Calculated properties

Task: estimate the optB86b-vdW+U result for BaSrCaFeO<sub>5</sub> in Imm2, #44.
Answer: net spin moment 0.44 Bohr magnetons per atom